Within HSE12s, Pt5Cu7 (P3m1) is found to have an electronic DOS in a window of about ±0.4 eV centered on the Fermi energy of 0.328 states/eV per atom.